An Au dopant on a Si site in 4H-silicon carbide (4H polytype, charge +1, spin 1, on the hexagonal site of Si, about Cs symmetry) was studied in PBEsol on HSE06 geometries (remark: the ground state is unsure), where its total spin-up minus spin-down population of the Au atoms equals 0.37 electrons, its total spin-up minus spin-down population of the C atoms equals 1.40 electrons and its total spin-up minus spin-down population of the Si atoms equals 0.23 electrons. Within r2SCAN on HSE06 geometries, an Au dopant on a Zr site in m-zirconia (charge +2, spin 1/2, about C1 symmetry) is found to have a total spin-up minus spin-down population of the Au atoms of 0.00 electrons, a total spin-up minus spin-down population of the O atoms of 1.04 electrons and a total spin-up minus spin-down population of the Zr atoms of -0.04 electrons.